compound & case & functional & result \\
\hline
otherwise H-passivated 4H-SiC(0001) surface with bilayer-high steps & reaction SiCl2(g) + CH3* → CH2(SiHCl2)* (insertion in a surface bond) at a surface C atom at a step's edge, H on an adjacent C, 2.62 nm² surface cell & r2SCAN+rVV10 & length of the new Si-C bond in the product 1.88 Å; length of the new Si-H bond in the product 1.47 Å \\
dimerized Si(100)-(2×1) surface saturated with one H atom per dimer atom & reaction Si-H* + RuCpEt(CO)2 → Si-Et* + RuH(C5H5)(CO)2 (RuCpEt(CO)2 = dicarbonyl(cyclopentadienyl)(ethyl)ruthenium), surface cell area 1.18 nm² & r2SCAN+rVV10 & length of the new Si-C bond in the product 1.89 Å \\